Computed values

Rb4TlBr5 (I4/m) by r²SCAN+rVV10 -> energy of formation -1.77 eV per atom
Au3Sb2 (Ibam) by r2SCAN -> energy of formation 0.02 eV per atom
Co₃CuZr₄ (Pmm2) by r2SCAN -> energy of formation -0.21 eV per atom
F₃LiSn (R3m) by r2SCAN -> energy of formation -2.70 eV per atom
BaAc2Tl3 (P4/mmm) by r2SCAN -> energy of formation -0.49 eV per atom
Ba2SrBi2 (P4/mbm) by r²SCAN+rVV10 -> energy of formation -1.07 eV per atom
DyK₃Se₆Y₂ (C2/m) by r²SCAN+rVV10 -> energy of formation -2.06 eV per atom
Nb₃Sn₂V₃ (R32) by r2SCAN -> energy of formation -0.14 eV per atom
Ba₂CdLi₂ (Immm) by r2SCAN -> energy of formation -0.14 eV per atom
Ba4Ni (Pm-3m) by r2SCAN -> energy of formation 0.07 eV per atom
Bi₂Ga₂Zn (P4/mbm) by r2SCAN -> energy of formation 0.16 eV per atom
AlAu₆Zn (P6̄m2) by r2SCAN -> energy of formation -0.16 eV per atom